Calculated properties

With CCSD(T)//ωB97X-D3(BJ), we obtain for the gas-phase dissociative ionization e⁻ + Te(tBu)F → TeF⁺ + tBu + 2 e⁻ (remark: not checked against measurements) a thermochemical threshold energy at 0 K of 11.29 eV.

With CCSD(T)//ωB97X-D3(BJ), we obtain for the gas-phase dissociative electron attachment e⁻ + HfCpH → HfH + Cp⁻ (remark: not checked against measurements; a ground state's spin is unsure; a structure keeps a stray imaginary mode) a thermochemical threshold energy at 0 K of 2.69 eV.

With B2GP-PLYP-D3(BJ)//ωB97X-D3(BJ), we obtain for the reaction MoCl2Br3(g) + e⁻ → MoCl2Br2⁻(g) + Br(g) (remark: not checked against measurements) a thermochemical threshold energy at 0 K of -1.16 eV.

With ωB97M-V//ωB97X-D3(BJ), we obtain for the gas-phase dissociative ionization e⁻ + TaF5(OMe2) → TaF4(OMe2) + F⁺ + 2 e⁻ (remark: not checked against measurements) a thermochemical threshold energy at 0 K of 23.71 eV.

Calculations on the gas-phase dissociative electron attachment e⁻ + LaCl2(OMe) → LaCl2 + OCH3⁻ with B2GP-PLYP-D3(BJ)//ωB97X-D3(BJ) (remark: not checked against measurements) yield a thermochemical threshold energy at 0 K of 3.45 eV.

Calculations on the gas-phase dissociative electron attachment e⁻ + MoClBr → MoBr + Cl⁻ with B2GP-PLYP-D3(BJ)//ωB97X-D3(BJ) (remark: not checked against measurements) yield a thermochemical threshold energy at 0 K of 0.41 eV.

Calculations on the gas-phase dissociative ionization e⁻ + Mo(NtBu)Cl → MoCl + NtBu⁺ (rearranged) + 2 e⁻ with B2GP-PLYP-D3(BJ)//ωB97X-D3(BJ) (remark: not checked against measurements) yield a thermochemical threshold energy at 0 K of 10.95 eV.

Calculations on the reaction AlHF2(g) + e⁻ → AlHF⁻(g) + F(g) with ωB97M-V//ωB97X-D3(BJ) (remark: not checked against measurements) yield a thermochemical threshold energy at 0 K of 5.42 eV.

Calculations on the gas-phase dissociative electron attachment e⁻ + HfCl2(NMe2)2 → HfCl(NMe2)2⁻ + Cl with PBE0-D3(BJ)//ωB97X-D3(BJ) (remark: not checked against measurements) yield a thermochemical threshold energy at 0 K of 5.05 eV.

Calculations on HfS(g) + e⁻ → Hf(g) + S⁻(g) with ωB97M-V//ωB97X-D3(BJ) (remark: not checked against measurements; includes a large, rough spin-orbit shift; an atom's spin-orbit lowering may be too small) yield a thermochemical threshold energy at 0 K of 3.75 eV.

With r2SCAN-D4//ωB97X-D3(BJ), we obtain for the gas-phase dissociative ionization e⁻ + tBuNHNH2 → (CH3)2CNHNH2 + CH3⁺ + 2 e⁻ (parent molecule: tert-butylhydrazine) a thermochemical threshold energy at 0 K of 13.16 eV.

Calculations on the gas-phase ion-pair formation e⁻ + MoCp2Me2 → MoCpMe2⁺ + Cp⁻ + e⁻ with PBE0-D3(BJ)//ωB97X-D3(BJ) (remark: not checked against measurements; a ground state's spin is unsure) yield a thermochemical threshold energy at 0 K of 7.94 eV.